wurtzite GaN with Gd on 16.7% of the cation sites, (0001) film at +1% biaxial strain, one quasi-random Ga40Gd8N48 cell, single domain by r²SCAN+rVV10 => piezoelectric tensor component e33 at fixed internal coordinates -0.84 C m⁻², e33, ionic part 2.25 C m⁻², elastic constant C33 without internal-strain relaxation 378 GPa
Ba2BiSb2 (space group Immm), r2SCAN structure, axes a < b < c by r²SCAN + SOC (remark: without dispersion, so weakly bound layers or chains may lie too far apart) => G/A (ballistic) across (111) 0.255 ×10¹⁵ S/m²
non-crystalline Al2O3 with 7.2 surface OH groups per square nanometer, reaction O-H* + Mo(MeCp)(CO)2(NO) → O-Mo(CO)2(NO)* + MeCpH (Mo(MeCp)(CO)2(NO) = dicarbonyl(methylcyclopentadienyl)(nitrosyl)molybdenum) at a full inhibitor layer of (dimethylamino)trimethylsilane (bound by SiMe3(NMe2) + H* → SiC3H9* + C2H7N; 2.7 per nm²), less one molecule per cell,, surface cell area 1.11 nm² by rev-vdW-DF2//r²SCAN+rVV10 (remark: not checked against measurements; one patch of a glass that a learned potential made; the slab has a lower form) => reaction energy from the separated reactants to the adsorbed products 0.51 eV, ΔE, separated reactants → separated products 0.99 eV
amorphous InGaZnO4 (cooled at 270 K/ps), Zn atom (neighbours O at 1.88, 1.88 and 2.00 Å; nearest metal Ga at 3.11 Å; 2.64 Å from the defect) at interstitial H (charge +1; as a hydroxyl; nearest metals Zn at 2.6 Å, In at 2.6 Å, In at 2.7 Å, Ga at 3.4 Å and Ga at 3.4 Å) by HSE06 on r²SCAN geometries (remark: such values missed their lab check; a learned potential made the glass) => ⁶⁷Zn C_Q 45.0 MHz, asymmetry parameter η of the electric field gradient tensor 0.75
non-crystalline HfO2 with 6.7 surface OH groups per square nanometer, reaction O-H* + HfCp(NMe2)3 → O-Hf(C5H5)(NMe2)2* + HNMe2 (HfCp(NMe2)3 = (cyclopentadienyl)tris(dimethylamido)hafnium) at a full inhibitor layer of 3-hexyne (bound by hexyne + H* → C6H11*; 2.5 per nm²), less one molecule per cell,, surface cell area 1.19 nm² by optB88-vdW//r²SCAN+rVV10 (remark: not checked against measurements; one patch of a glass that a learned potential made) => transition-state level, with the zero of energy at the separated reactants -0.62 eV, reaction barrier from the adsorbed state 0.79 eV, transition-state destabilization by the inhibitor (positive if raised), inhibited minus uninhibited surface at their respective best sites 1.12 eV
second saddle point on the path by which HF and H3O⁺ together cleave the Y–O bond of the Y2O3 model compound YF2(H2O)-OY(OH)2(H2O) in water, 3 further explicit waters, etchant at 1 mol/L, its parts already together, a path on which the metal first binds the new group; at this point: Y-O breaks by ωB97M-V/SMD//B3LYP-D4 => bond order (Wiberg) of the Y–O linkage to the departing fragment 0.08, IAO atomic charge at the Y centre 1.59 e, IAO partial charge of the leaving oxygen atom -0.85 e
a-Si3N4 slab terminated by NH2 (4.3 nm⁻²) and NH (4.3 nm⁻²), reaction N-H* + Ru(tmm)(CO)3 → N-Ru(CO)3(tmm·H)* (Ru(tmm)(CO)3 = tricarbonyl(trimethylenemethane)ruthenium) at a full inhibitor layer of HCOOH (bound by HCOOH + NH2* → CHO2* + NH3; 4.3 per nm²), less one molecule per cell,, surface cell area 1.16 nm², p = 10 Pa by transition-state theory on optB88-vdW//r²SCAN+rVV10 (remark: not checked against measurements; from a constrained structure, not a true saddle; its edge-sharing tetrahedra may be unusually reactive; one patch of a glass that a learned potential made; the slab has a lower form; the true top may be higher; with estimated vibrations) => log10 of the surface reaction rate constant relative to the adsorbed state, k in s⁻¹, T = 250 °C 0.5
PH3 on hydroxylated β-phase Ga2O3(010), 5.8 terminal and 5.8 bridging OH per nm², not dissociated, surface concentration 0.73E14 cm-2 by RPBE-D3//r²SCAN+rVV10 (remark: not checked against measurements) => ΔE_ads (negative means binding) -0.34 eV
rutile SnO2 (space group P42/mnm), As on O's site by HSE => minimum As–O interatomic distance in charge state +5 1.77 Å, off-center displacement of As (charge state +5) 1.56 Å, minimum As–O interatomic distance in charge state +3 1.82 Å, off-center displacement of As (charge state +3) 1.29 Å, minimum As–O interatomic distance in charge state +1 1.88 Å, off-center displacement of As (charge state +1) 0.87 Å
La-doped ferroelectric HfO2 (Pca21, 6.25% cation substitution, 1.56% of O sites vacant for charge compensation) with dopants filling adjacent (001) cation planes one after another, Hf30La2O63 supercell, cell shape and volume relaxed to zero stress by r²SCAN+rVV10 => V/N_cation 33.67 Å^3, mean polar displacement of the anions from their fluorite sites 0.293 Å
TiF4 adsorbed on TiN(111) with a full monolayer of NH at the next N lattice sites, not dissociated, surface concentration 1.08E14 cm-2 by r²SCAN+rVV10 (remark: not checked against measurements; an idealized termination) => ΔE_ads (negative means binding) -0.77 eV
a 5-layer stack of WS2 in AbA CaC BcB AbA BaB stacking, sites lettered from the bottom, anions in capitals by HSE06-D3(BJ) on r²SCAN+rVV10 geometries (remark: not checked against measurements) => out-of-plane potential difference (top minus bottom, in vacuum) 147.9 mV, 2D electric polarization along the upward surface normal 1.310 pC/m